Computed values

an N vacancy near the interface of Si3N4 on Si(111), 4.5 Å into the amorphous Si3N4 from interface 1, at a site bonded to 3 Si; r²SCAN (remark: one site in one model; shallow levels aren't counted); stable charge q for EV ≤ EF ≤ EC of Si: -1 e
an O dangling bond (backed by one Si) with added H near the interface of SiO2 on Si(001) under 1.5% biaxial tension, 5.4 Å into the amorphous SiO2 from interface 1; HISS (remark: one site in one model; shallow levels aren't counted; a lower structure may be missing); stable charge q for EV ≤ EF ≤ EC of Si: 0.00 e
regular Hf atom (as a self-trapping site) near the interface of HfO2/SiO2 on Si(001) (model 2), 0.5 Å into the amorphous SiO2 from interface 2, the first interface of SiO2 with HfO2, at a site bonded to 5 O; r²SCAN (remark: one site in one model; shallow levels aren't counted); stable charge q for EV ≤ EF ≤ EC of Si: 0.00 e